r2SCAN+D3(BJ) predicts that monoclinic CaO4 [P2/m] has a calculated electronic band gap of 0.00 eV.
HSE06 predicts that tetragonal GaAl3Co4 [P4/mmm] (10 GPa) has a calculated electronic band gap of 0.00 eV.
r2SCAN0 predicts that monoclinic TiMgS3 [C2/c] has a calculated electronic band gap of 3.22 eV.
PBEsol predicts that tetragonal SnZrO4 [I41md] has a calculated electronic band gap of 2.23 eV.